Compound & Symmetry & Case & Theory & Remark & Calculated photodiode band gap [eV] \\
\hline
orthorhombic zinc germanium nitride & Pna2$_1$, No. 33 & wavelength: 355, thickness: 2000, diameter: 50, bias: 3, gap: HSE06, bands: semilocal, electron mobility: 390 & HSE06, with r2SCAN's spin-orbit correction & with an input set by hand & 3.28 \\
Bi$_2$CaSe$_4$ & R$\bar{3}$m, No. 166 & - & HSE06, with r2SCAN's spin-orbit correction & - & 0.61 \\